{"compound": "FeN₄", "space_group": "#123", "method": "r2SCAN", "atomic volume [Å³/atom]": 13.1}
{"compound": "CuZn3", "space_group": "Cmcm", "method": "PBEsol, Reuss's bound at 300 K", "PBEsol Reuss bulk modulus KR at room temperature [GPa]": 105}